{"compound": "cubic lutetium oxyfluoride", "space_group": "F-43m", "method": "HSE06", "magnetization M [μ_B/atom]": 0.0}
{"compound": "tetragonal LaNi2Si2(103) slab", "space_group": "I4/mmm", "system": "spin-restricted", "method": "r2SCAN+rVV10", "surface energy γ [J/m^2]": 1.7}
{"compound": "neutral VV center in 3C-SiC with a back Ge atom under (−2, +2, −2)% strain", "method": "VASP (PBE)", "ZFS parameter D [MHz]": 1537, "zero-field splitting parameter E [MHz]": 105}
{"compound": "HF + O=C(O)C(F)Cl (260 °C, 10000 Pa)", "method": "B3LYP-D3(BJ) saddle energies with OrbMol vibrations in Eyring rates", "remark": "the pressure is the additive's, beside 1,000 Pa of HF", "share of the nitride etch rate (ER) from the helper molecule": 0.93, "log10 of the nitride removal rate by etching (nm/min)": -1.68, "log₁₀ of the selectivity S for nitride": 3.80}